Calculated properties

Crystal & Case & Theory & Remark & Result \\
\hline
single interstitial Ta atom in a-In$_{2}$O$_{3}$ & defect charge +5, ensemble average over cells & r²SCAN+rVV10 on r²SCAN geometries & not checked against measurements; a learned potential made the glass; a saddle is unconfirmed; a lower path may be missing & migration barrier over 10 Å from the lowest-energy site 7.59 eV \\
gas-phase abstraction reaction of Br atoms with SiH(CH$_{3}$)$_{3}$ to give Si(CH$_{3}$)$_{3}$ and HBr & - & ωB97X-D3(BJ) & - & distance between the newly bonded Br and H atoms in the second product 1.42 Å; BO_Mayer(Br–H) of the new bond in product 2 0.99; Br Hirshfeld charge (product 2) -0.10 e \\
HfO$_{2}$ + 3.12 at.% Be (cation basis), orthorhombic Pbca, antipolar, with 1.56% of O sites empty to balance the dopant charge & on a (001) polar-phase template at +2% epitaxial strain, in its own energetically favored orientation, one Hf$_{31}$BeO$_{63}$ quasirandom configuration & HSE06 on r²SCAN+rVV10 geometries & not checked against measurements & energy relative to the polar orthorhombic Pca2_1 film 5.1 meV per formula unit \\
Cu at the symmetric Σ9 (221)[1$\bar{1}$0] tilt GB in Mo (bcc) & substitutional at Mo site, 1.12 solute atoms/nm² & r²SCAN + Landauer transport & this method missed its lab check on pure metals' clean boundaries; may not be converged & change in specific resistance relative to the clean grain boundary -0.040 fΩ m²; areal resistance 0.853 fΩ m²; mean electron reflectivity 50.5 %; ballistic Landauer conductance per unit area 0.5919 ×10¹⁵ S/m² \\